Simulation summary

[DFT (r2SCAN)] ordered ScPt2Ga0.5Al0.5 (space group P4/mmm, no. 123): Bader partial charge averaged over Sc sites = 1.68 e, Bader partial charge averaged over Pt sites = -1.46 e, Bader partial charge averaged over Ga sites = 0.58 e, Bader partial charge averaged over Al sites = 1.90 e
[DFT (r2SCAN)] HfTi2Ni3PdAs4 (space group Pm, no. 6): closest Ni–As contact distance = 2.32 Å, closest Pd–As contact distance = 2.44 Å, closest Ti–As contact distance = 2.54 Å, closest Hf–As contact distance = 2.68 Å
[r2SCAN+U] Ba2YCr3O8 (space group P4/mmm, no. 123): visible light transmittance of a 10 nm film = 82 %, width of the hyperbolic frequency range = 0.19 eV, average imaginary part of the interband relative permittivity (800–2500 nm) = 0.53
[GW (G₀W₀@r2SCAN)] AlSiSe3 (space group P-31m): calculated minimum direct band gap = 3.41 eV, spectral weight of the quasiparticle peak at the VBM = 0.78, quasiparticle renormalization factor Z at the CBM = 0.80, calculated E_gap with SO coupling = 2.92 eV, calculated lowest direct energy gap with spin–orbit effects = 3.30 eV